NiSb₄Te₇ in P3̄m1, No. 164, external pressure of 2 GPa by PBEsol+DMFT -> largest lasting moment of a d shell in the paramagnet 0.486 μB, largest instantaneous moment of a d shell 1.011 μB, mass enhancement of the quasiparticles 1.595
WV2S4Se2 in P-6m2 by PBEsol+DMFT -> largest lasting moment of a d shell in the paramagnet 0.509 μB, largest instantaneous moment of a d shell 1.817 μB, mass enhancement of the quasiparticles 1.478
Mn3Pt7 in C2/m, -2% uniaxial strain along [010] by PBEsol+DMFT -> largest lasting moment of a d shell in the paramagnet 3.940 μB, largest instantaneous moment of a d shell 4.043 μB
Ba3NiNb2O9 in P-3m1, -2.25% uniaxial strain along [11-20] by PBEsol+DMFT -> largest lasting moment of a d shell in the paramagnet 1.863 μB, largest instantaneous moment of a d shell 1.907 μB
Cu₂Co₇Ni in P3m1, No. 156, external pressure of 20 GPa by PBEsol+DMFT -> largest lasting moment of a d shell in the paramagnet 0.625 μB, largest instantaneous moment of a d shell 1.557 μB, mass enhancement of the quasiparticles 1.887
Cu₃NiSe₂S₂ in Cmm2, No. 35 by PBEsol+DMFT -> largest lasting moment of a d shell in the paramagnet 0.176 μB, largest instantaneous moment of a d shell 1.123 μB, mass enhancement of the quasiparticles 1.159
TaRu4 in I4/m by PBEsol+DMFT -> largest lasting moment of a d shell in the paramagnet 0.112 μB, largest instantaneous moment of a d shell 1.563 μB, mass enhancement of the quasiparticles 1.181
CoAu₂Ga₂ in P3m1, No. 156 by PBEsol+DMFT -> largest lasting moment of a d shell in the paramagnet 0.439 μB, largest instantaneous moment of a d shell 1.446 μB, mass enhancement of the quasiparticles 1.503